Crystal; Symmetry; Functional; Remark; Top optical phonon [cm-1]
RbNaZn3O4; Cm; MACE-MPA-0 (machine-learned potential); without LO-TO splitting; 560
Zn4NiMnGa2; P4/mmm, tetragonal; SevenNet-l3i5 (machine-learned potential); "not the ground state; without LO-TO splitting"; 250
VCu2Ge; I4/mmm, tetragonal; PET-OMat-S (machine-learned potential); without LO-TO splitting; 260
Zn2V3MnO8; R-3m; MACE-MPA-0 (machine-learned potential); without LO-TO splitting; 577
BaTaRhO6; P312; PBEsol; without LO-TO splitting; 711
Nb2AuAl; I4/mmm, tetragonal; PBEsol; without LO-TO splitting; 317
PrPtPdAl; P6_3mc, hexagonal; PET-OMat-S (machine-learned potential); without LO-TO splitting; 277
Y3CuSe6; P-1, triclinic; PBEsol; without LO-TO splitting; 269
Hf4RhCu; Cmmm; PET-MAD-S 1.6 (machine-learned potential); without LO-TO splitting; 172
Sn2ZrO4; P4_2/mbc, tetragonal; r2SCAN+D3(BJ)-ATM; without LO-TO splitting; 649
ordered In0.5Al0.5P0.75Sb0.25; Cm, monoclinic; MACE-MPA-0+D3(BJ) (machine-learned potential); without LO-TO splitting; 432
Cs5KP2; P-6m2; SevenNet-0 (machine-learned potential); without LO-TO splitting; 124
ZrTlAl2; P4/mmm, tetragonal; PBEsol; without LO-TO splitting; 275
FeCo5Mg2; I4/mmm; MACE-MPA-0 (machine-learned potential); without LO-TO splitting; 332
UPdAu4; F-43m; SevenNet-l3i5 (machine-learned potential); without LO-TO splitting; 201
In4GeP2Te; I-42m, tetragonal; PET-OMAD-S+D3(BJ) (machine-learned potential); without LO-TO splitting; 310